* orthorhombic Ru₂MoNb₃ in Cmmm: HSE06 hybrid DFT mean atomic volume 15.8 A^3/atom